Simulation summary

We ran r²SCAN+D3(BJ) on cubic Na$_{3}$TeF (Pm$\bar{3}$m) (-2.4% biaxial strain in (001), no Poisson relaxation) and found that its ΔE vs. the undeformed cell is 7.389 meV per atom and its mean in-plane normal stress in the tension-positive convention is -2.500 GPa.

We ran DFT (r2SCAN) on Mg2Si (Fm-3m) (-1% biaxial strain in the (111) plane) and found that its ΔE vs. the undeformed cell is 1.926 meV per atom and its mean in-plane normal stress in the tension-positive convention is -1.488 GPa.

We ran MACE-MPA-0+D3(BJ) (machine-learned potential) on cubic ordered Ta$_{0.75}$Nb$_{0.25}$CoGe (P$\bar{4}$3m) (uniaxial strain ∥ [110]: +1%) and found that its ΔE vs. the undeformed cell is 0.895 meV per atom and its uniaxial normal stress (compression negative) is 1.904 GPa.

We ran SevenNet-0 (machine-learned potential) on tetragonal CoNi$_{2}$ (I4/mmm) ((001) plane strained biaxially by +0.5%) and found that its ΔE vs. the undeformed cell is 0.331 meV per atom and its mean in-plane normal stress in the tension-positive convention is 0.966 GPa.

We ran r²SCAN+SOC on trigonal Zn$_{2}$Hg$_{4}$Se$_{5}$Te (P3m1) ((10$\bar{1}$0) plane strained biaxially by +2%) and found that its ΔE vs. the undeformed cell is 5.373 meV per atom and its mean in-plane normal stress in the tension-positive convention is 1.538 GPa.

We ran DFT (LDA) on rock-salt BaTe (Fm$\bar{3}$m) ((001) plane strained biaxially by +1.5%) and found that its ΔE vs. the undeformed cell is 5.566 meV per atom and its mean in-plane normal stress in the tension-positive convention is 1.423 GPa.

We ran r²SCAN+SOC on chalcopyrite CuGaTe2 (I-42d) (+3% uniaxial strain along [110]) and found that its ΔE vs. the undeformed cell is 5.423 meV per atom and its uniaxial normal stress (compression negative) is 2.083 GPa.

When CsKCd2SPo2 (Cm) (+1.2% biaxial strain in the (001) plane) is calculated with DFT-PBEsol, the ΔE vs. the undeformed cell is 0.948 meV per atom and the mean in-plane normal stress in the tension-positive convention is 0.373 GPa.

We ran PET-MAD-S 1.6 (machine-learned potential) on tetragonal B$_{2}$PAs (I$\bar{4}$2d) (ε = -4.5% along [110], all other strain components zero) and found that its ΔE vs. the undeformed cell is 30.09 meV per atom and its uniaxial normal stress (compression negative) is -17.76 GPa.

We ran DFT (r2SCAN) on hexagonal ZrPtGa (P6$_{3}$/mmc) (uniaxial strain ∥ [11$\bar{2}$0]: +1.5%) (remark: doubtful) and found that its ΔE vs. the undeformed cell is 2.677 meV per atom.

When monoclinic BaAg$_{2}$SnS$_{2}$Se$_{2}$ (C2) (+2% biaxial strain in (001), no Poisson relaxation) is calculated with TM, the ΔE vs. the undeformed cell is 4.607 meV per atom and the mean in-plane normal stress in the tension-positive convention is 1.468 GPa.

When infinite-layer CaCuO$_{2}$ ((100) plane strained biaxially by +1%) is calculated with PET-OMAD-S (machine-learned potential), the ΔE vs. the undeformed cell is 1.549 meV per atom and the mean in-plane normal stress in the tension-positive convention is 2.086 GPa.